crystal  system  method  remark  log10 of the desorption rate constant in s⁻¹ (200 °C)  log10 of the desorption rate constant in s⁻¹ (300 °C)  log10 of the desorption rate constant in s⁻¹ (400 °C)
NO adsorbed on Al-terminated D023-ZrAl3(110)  -  detailed balance with unit sticking on rev-vdW-DF2  this method missed its lab check on binding energies; some starts fell apart, so it may be short-lived  -16.6  -10.7  -6.6
Ru(Me-amd)2(CO)2 adsorbed on Ru(0001)  Me-amd: N,N'-dimethylacetamidinate  detailed balance with unit sticking on r2SCAN+rVV10//rev-vdW-DF2  the same calculation in rev-vdW-DF2 missed its lab check on binding energies  -33.9  -23.7  -16.5
Cl atom adsorbed on the Al-terminated Ni2Al3(10-11) surface  -  detailed balance with unit sticking on r2SCAN+rVV10//rev-vdW-DF2  the same calculation in rev-vdW-DF2 missed its lab check on binding energies  -32.8  -24.6  -18.9
Ru(acac)2(CO)2 adsorbed on Al/Ru-terminated RuAl(110)  acac: acetylacetonate  detailed balance with unit sticking on optB88-vdW//rev-vdW-DF2  the same calculation in rev-vdW-DF2 missed its lab check on binding energies  -10.6  -4.9  -0.9